Computed values

Formula, Space group, Theory, Cell volume per atom [Å3/atom]
Sr2CaAg2, P4/mbm, DFT-r2SCAN, 33